PBEsol predicts that SnAl$_2$O$_5$ [Cmcm, no. 63] has a volume per atom of 11 Å³ per atom. GFN1-xTB (tight binding) predicts that SnGe$_3$ [P$\bar{4}$m2, no. 115] (biaxial ε$_∥$ = +2%, (110) plane) has a volume per atom of 27 Å³ per atom.